DFT results

At the MACE-MPA-0 (machine-learned potential) level, LaRu (P63/mmc) shows a C44 of 17.57 GPa, a Poisson's ratio (Hill) of 0.401, a vL (polycrystal) of 3.621 km s⁻¹, an aggregate shear-wave velocity VS of 1.472 km s⁻¹ and a Debye temperature derived from elastic moduli of 168.1 K.
At the DFT (LDA) level, ordered Sn₀.₅Ge₀.₅S₂ (I4̄, tetragonal) (remark: doubtful: it relaxed to a cell whose proportions differ from the given one's by over 8%) shows a formation energy per atom of -0.40 eV per atom.
According to r2SCAN-L, Rh2CuV (Fm-3m) (on the lattice of Rh2CuPb) has a mean carrier speed at the Fermi energy of 2.195 10⁵ m/s.
At the WC level, Ba4AuGa (P4/mmm) shows a formation energy per atom of -0.41 eV per atom.
At the hybrid DFT (HSE06) level, CdSc₂S₄ (P4̄2m, tetragonal) shows a Debye temperature derived from elastic moduli of 226.6 K.
At the DFT-PBEsol level, CdHgZn₂S₄ (Amm2, orthorhombic) shows an electron effective mass of 0.10 m0.
According to hybrid DFT (HSE06), ordered Ge₀.₅Si₀.₅C (P4̄m2, tetragonal) (under biaxial strain of +3% in the (001) plane) has a calculated energy band gap of 2.53 eV.
According to DFT-PBEsol, InAlMo₂O₈ (P3̄m1, trigonal) has a bulk elastic modulus of 45 GPa.
According to EAM (force field), TaCuAl (Imma, orthorhombic) (remark: doubtful: it relaxed to a cell whose proportions differ from the given one's by over 8%) has a mean atomic volume of 15.2 Å³ per atom.
According to HLE16, Mg₂LaNbO₆ (I4/m, tetragonal) (remark: doubtful) has a harmonic mean of the directional hole effective masses of 1.881 m0.
According to DFT (LDA), Sb₂OSe₂ (C2/m, monoclinic) has a formation energy per atom of -0.57 eV per atom.
According to DFT-PBEsol, rubidium tetrachloropalladate (Rb₂PdCl₄) (P4/mmm, tetragonal) (at the lattice parameters of K₂PdCl₄) has a mean nearest-neighbor separation of 2.552 Å and an average distance from the Rb site to its 8 nearest neighbors of 3.194 Å.